Sb₂WO₆ [Aea2], +3% biaxial strain in the (010) plane | PBEsol (remark: doubtful) | electron effective mass 1.34 m_e